Calculated properties

| crystal | symmetry | system | method | remark | Np↑ − Np↓ in the atom's PAW sphere [electrons] |
|---|---|---|---|---|---|
| alpha-quartz silica | P3221 | As_Si-Mg_Si associate, charge 0, spin 1/2, about C1 symmetry, nucleus: O with 2 Si at 1.61 to 1.62 Å, 2.62 Å from the atom with the most spin | DFT-HSE06 | HSE06, which gave the structure, may spread the hole too far | 0.013 |
| monoclinic zirconia | P21/c | point defect O_i, charge +1, spin 1/2, about C1 symmetry, nucleus: O with 3 Zr at 2.07 to 2.15 Å and 1 O at 2.24 Å, 2.24 Å from the atom with the most spin | DFT-HSE06 | this charge is never the stable one | 0.145 |